Computed values

C$_{2}$H$_{6}$Cd (space group P2$_{1}$/c) (under +4.5% shear between [010] and [100]) was studied in HSE06+D3 (remark: doubtful), where its directionally averaged hole effective mass (harmonic mean) equals 1.328 m₀.

RbMg$_{4}$Bi$_{3}$ (space group P4/mmm) was studied in DFT (LDA), where its directionally averaged hole effective mass (harmonic mean) equals 0.114 m₀.

Within DFT (PBEsol), Sc$_{4}$Ag$_{4}$Te$_{7}$Se (space group R3m) (remark: doubtful) is found to have a directionally averaged hole effective mass (harmonic mean) of 0.440 m₀.

C$_{6}$H$_{8}$N$_{10}$O$_{10}$ (space group P$\bar{1}$) was studied in HISS (remark: doubtful), where its directionally averaged hole effective mass (harmonic mean) equals 2.582 m₀.

Within GLLB-SC, CaZn$_{2}$O$_{3}$ (space group P3m1) (at a pressure of 6 GPa) (remark: doubtful) is found to have a directionally averaged hole effective mass (harmonic mean) of 1.426 m₀.

Within DFT (r2SCAN), lithium oxide (space group P4$_{2}$/mnm) is found to have a directionally averaged hole effective mass (harmonic mean) of 1.691 m₀.

Ge$_{2}$H$_{4}$O$_{2}$SSe (space group Pc) was studied in GAM, where its directionally averaged hole effective mass (harmonic mean) equals 1.151 m₀.

Within N12, Mg$_{2}$LaTaO$_{6}$ (space group R$\bar{3}$) (remark: doubtful) is found to have a directionally averaged hole effective mass (harmonic mean) of 3.174 m₀.

Cs$_{2}$PbZn$_{2}$S$_{4}$ (space group C2/m) (under biaxial strain of +0.8% in the (001) plane) was studied in SCAN, where its directionally averaged hole effective mass (harmonic mean) equals 1.212 m₀.

ordered Hf$_{0.75}$Zr$_{0.25}$S$_{2}$ (space group R$\bar{3}$m) (+3.6% uniaxial deformation along [1$\bar{1}$00]) was studied in r²SCAN+D3(BJ), where its directionally averaged hole effective mass (harmonic mean) equals 0.884 m₀, its strain energy equals 12.21 meV/atom and its uniaxial tensile stress (negative in compression) equals 4.793 GPa.

Within DFT (PBEsol), InSbCl6 (space group C2/m) is found to have a directionally averaged hole effective mass (harmonic mean) of 1.057 m₀.

Within DFT (r2SCAN), Pb$_{3}$Zn$_{2}$S$_{5}$ (space group I$\bar{4}$m2) is found to have a directionally averaged hole effective mass (harmonic mean) of 0.699 m₀ and a median optical transition energy of 4.593 eV.

NaLiPb$_{2}$S$_{3}$ (space group Cm) was studied in rVV10 (remark: doubtful), where its directionally averaged hole effective mass (harmonic mean) equals 1.512 m₀.

lanthanum gadolinium oxide (space group P2/c) was studied in HISS (remark: doubtful), where its directionally averaged hole effective mass (harmonic mean) equals 1.187 m₀.

Within DFT (LDA), Cu2Bi2O2SSe (space group P4mm) is found to have a directionally averaged hole effective mass (harmonic mean) of 0.530 m₀.

AcLaTl2Te3Se (space group C2/m) (+1% biaxial strain in the (001) plane, other dimensions held) was studied in DFT (r2SCAN), where its directionally averaged hole effective mass (harmonic mean) equals 0.331 m₀, its strain energy equals 1.606 meV/atom and its mean in-plane stress σ$_{∥}$ (positive = tensile) equals 0.659 GPa.

CdHgZn$_{3}$Se$_{5}$ (space group Imm2) (under biaxial strain of +2% in the (001) plane) was studied in mBJ, where its directionally averaged hole effective mass (harmonic mean) equals 0.403 m₀.

Within HLE17, spinel magnesium orthogermanate (at a pressure of 5 GPa) (remark: doubtful) is found to have a directionally averaged hole effective mass (harmonic mean) of 1.128 m₀.

KAlO2 (space group Pbca) (-0.8% biaxial strain in the (001) plane) was studied in r²SCAN+rVV10 (remark: doubtful), where its directionally averaged hole effective mass (harmonic mean) equals 3.363 m₀.

CaNaAuGeS$_{4}$ (space group C2) (under biaxial strain of -3% in the (010) plane) was studied in DFT (PBEsol), where its directionally averaged hole effective mass (harmonic mean) equals 0.804 m₀, its strain energy equals 11.35 meV/atom and its mean in-plane stress σ$_{∥}$ (positive = tensile) equals -2.604 GPa.

Within DFT (r2SCAN), Pb$_{5}$CdSeTe$_{5}$ (space group P3m1) (under biaxial strain of -2.4% in the (0001) plane) is found to have a directionally averaged hole effective mass (harmonic mean) of 0.183 m₀, a strain energy of 8.190 meV/atom and a mean in-plane stress σ$_{∥}$ (positive = tensile) of -1.653 GPa.

Within DFT (PBEsol), MgLiCuGeSTe$_{3}$ (space group P1) is found to have a directionally averaged hole effective mass (harmonic mean) of 0.420 m₀ and a median optical transition energy of 3.464 eV.

carbon dioxide (space group Pbcn) (at a pressure of 1 GPa) was studied in DFT (LDA), where its directionally averaged hole effective mass (harmonic mean) equals 2.224 m₀.

Within rVV10, C$_{10}$H$_{8}$Br$_{2}$F$_{2}$N$_{2}$Pt (space group P$\bar{1}$) (at a pressure of 0.5 GPa) (remark: doubtful) is found to have a directionally averaged hole effective mass (harmonic mean) of 3.530 m₀.

Rb$_{2}$InAsBr$_{6}$ (space group R$\bar{3}$) was studied in DFT (r2SCAN), where its directionally averaged hole effective mass (harmonic mean) equals 0.035 m₀.

Within DFT (LDA), KRbCd$_{2}$Sb$_{2}$Cl$_{12}$ (space group C2) (remark: doubtful) is found to have a directionally averaged hole effective mass (harmonic mean) of 7.157 m₀.

HZn$_{2}$PSe$_{5}$ (space group P$\bar{1}$) was studied in mBJ (remark: doubtful), where its directionally averaged hole effective mass (harmonic mean) equals 1.940 m₀.

K$_{4}$SnPb$_{3}$Br$_{12}$ (space group I4/m) was studied in DFT (PBEsol), where its directionally averaged hole effective mass (harmonic mean) equals 0.195 m₀.

BaHfAs$_{2}$O$_{8}$ (space group P$\bar{3}$m1) (lattice parameters set to BaHfP$_{2}$O$_{8}$ values) was studied in AM05 (remark: doubtful), where its directionally averaged hole effective mass (harmonic mean) equals 2.286 m₀.

Within SG4, RbY2TlSe4 (space group P-6m2) (+2% biaxial strain in the (11-20) plane) is found to have a directionally averaged hole effective mass (harmonic mean) of 0.574 m₀, a strain energy of 5.440 meV/atom and a mean in-plane stress σ$_{∥}$ (positive = tensile) of 1.537 GPa.

Ag$_{6}$BiPS$_{6}$ (space group R3) was studied in rSCAN, where its directionally averaged hole effective mass (harmonic mean) equals 0.642 m₀.

LiSc$_{2}$BiO$_{6}$ (space group R3) was studied in DFT (PBEsol) (remark: doubtful), where its directionally averaged hole effective mass (harmonic mean) equals 1.952 m₀.